Simulation summary

Crystal; Symmetry; Case; Theory; Remark; Result
Mo3WS8; Cm, no. 8; -; PET-OMat-S+D3(BJ) (machine-learned potential); without LO-TO splitting; ω_max(Γ) 449 cm⁻¹
GaAl4Sb5; R3m; (11-20) surface, 4.4 Å film; PBE; -; ionization potential 5.1 eV
PdCs2C2; P-3m1, no. 164; Ga incorporated on the C sublattice, 1 in 12; LDA; -; "total magnetic moment per cell 1 μ_B; maximum spin magnetic moment on a single atom 0.221 μ_B"
Bi3Ga2In; P3m1, no. 156; -; revPBE; doubtful; electronic density of states near the Fermi level (within about 0.4 eV) 0.136 states/eV per atom